Calculated properties

According to transition-state theory on r2SCAN+rVV10, the reaction O-H* + MoCl5 → O-MoCl4* + HCl at a full inhibitor layer of ethanol (bound by EtOH + OH* → C2H5O* + H2O; 3.4 per nm²), less one molecule per cell, on amorphous SiO<sub>2</sub> with 4.1 OH/nm² (surface cell area 1.45 nm², p = 10 Pa) (remark: not checked against measurements; from a constrained structure, not a true saddle; one patch of a glass that a learned potential made; the slab has a lower form; with estimated vibrations) has an Arrhenius E<sub>a</sub> of the reaction from the adsorbed state at 400 °C of 0.72 eV, a log₁₀ of the Arrhenius prefactor for the surface reaction starting from the adsorbed state, in s⁻¹, at 400 °C of 13.2, a common logarithm of the forward reaction rate coefficient (per second, from the adsorbed state) at 400 °C of 7.8 and a lg of the reactive collision probability at the surface at 400 °C of -2.2.